Calculated properties

Task: estimate the PBEsol on r²SCAN+rVV10 geometries result for an unsupported w-GaN(0001) film (P6_3mc, 6 cation layers) (2×2 cell, with 4 × (F⁻ added on the positive face and H⁺ added on the negative face) per 35 Å² cell) (remark: not checked against measurements; the relaxation didn't fully converge; unsure, as the film's gap is nearly or fully closed in r2SCAN+rVV10; includes the effect of the field from its faces' net charge).
Answer: surface excess energy per unit area relative to the parent crystal and gaseous HF at 0 K, averaged over both sides 0.274 J m-2, excess energy over bulk wurtzite (space group P63mc) and isolated HF at 0 K 50.1 meV per cation and adsorption energy ΔE_ads of HF on the bare slab, normalized per pair of surface charges added (negative if stabilizing) -3.081 eV

Q: What does r²SCAN+rVV10 give for a substrate-free Hf₀.₅Zr₀.₅O₂ film with a thickness of 5 cation layers, cut parallel to the (111) plane of the polar Pca21 crystal (polar axis c, Hf and Zr in alternate planes, with 4 × (O replaced by 2 F) on each face per 45 Å² cell) (remark: not checked against measurements; includes the effect of the field from its faces' net charge)?
A: The slab excess energy over the bulk crystal and isolated HF and H₂O at 0 K, divided by the combined area of both faces is -1.009 J m-2 and the E − E_ref (ref.: bulk monoclinic P21/c with isolated HF and H₂O at 0 K) is -247.2 meV per cation.

Q: What does r²SCAN on r²SCAN+rVV10 geometries give for a free-standing (101) film of 8 cation layers cut from polar orthorhombic (Pca21) HfO2 (polar axis c, with 3 HF taken up on each face per 36 Å² cell) (remark: not checked against measurements; includes the effect of the field from its faces' net charge; it may have no barrier to the lower form; only metastable)?
A: The surface excess energy per unit area relative to the parent crystal and gaseous HF at 0 K, averaged over both sides is -0.688 J m-2 and the E_form from bulk monoclinic P21/c and free molecular HF at 0 K is -133.7 meV per cation.

Task: estimate the LDA on r²SCAN+rVV10 geometries result for a free-standing (001) film of 5 cation layers cut from polar orthorhombic (Pca21) ZrO2 (polar axis c, bare, faces named by its polarization as cut) (remark: not checked against measurements; the film left that phase as it relaxed, and what it became depends on the search).
Answer: slab energy in excess of the bulk crystal divided by the total area of both surfaces 1.833 J m-2 and E_vac at the face with positive polarisation charge referenced to E_vac at the face with negative polarisation charge -0.04 eV